Calculated properties

compound  system  functional  remark  result
bare (0001)-oriented ruthenium surface  surface Ru atom (bonded to 9 Ru, and to Al of the adsorbate; level with the adsorbate-free surface's top heavy atom; one of 2 alike) beside reacted AlCl3 (split into AlCl2 (on Ru) and Cl (on Ru)), at a coverage of 0.99/nm²  RPBE ΔSCF on r2SCAN+rVV10 geometries  its lab check passed, but had no case like this; other products may be lower  Ru 3d5/2 core-level binding energy (CLBE, Fermi-level reference, aligned to one measured peak) 279.48 eV; Ru 3d5/2 BE shift from the substrate signal -0.52 eV
V_O in a-Ga-Zn-O (Ga:Zn = 2:1)  168-atom supercell, sample 7  HSE06 (relaxed in HSE06) + transition-state theory with r2SCAN prefactors  a learned potential made the glass; not checked against measurements; corrected for the glass's own relaxation  E$_a$ from an Arrhenius fit of the defect diffusivity over 100–400 °C, charge state +2 1.74 eV; log10 of the Arrhenius prefactor of the diffusivity in cm²/s for charge +2 between 100 and 400 °C -1.4